* amorphous Si₃N₄ with 4.3 NH₂ and 4.3 NH per 100 Å² of surface, reaction N-H* + APTES → N-Si(OEt)2(C3H8N)* + EtOH (APTES = (3-aminopropyl)triethoxysilane), surface cell area 1.16 nm², p = 10 Pa: transition-state theory on rev-vdW-DF2//r²SCAN+rVV10 (remark: this method missed its lab check on sticking probabilities; a higher saddle may lie on the way; crowded by its periodic images; its edge-sharing tetrahedra may be unusually reactive; one patch of a glass that a learned potential made; the slab has a lower form; with estimated vibrations) log10 of the net turnover frequency in s⁻¹ at 150 °C, neglecting competing reactions -6.6, log10 of the net turnover frequency in s⁻¹ at 250 °C, neglecting competing reactions -6.2, log10 of the net turnover frequency in s⁻¹ at 350 °C, neglecting competing reactions -5.9, log10 of the net turnover frequency in s⁻¹ at 450 °C, neglecting competing reactions -5.7
* gas-phase dissociation 1,3-C4F6 → CF2CFCCF2 + F, parent molecule: hexafluoro-1,3-butadiene: ωB97M-V//ωB97X-D3(BJ) (remark: not checked against measurements) bond dissociation energy D_0 4.62 eV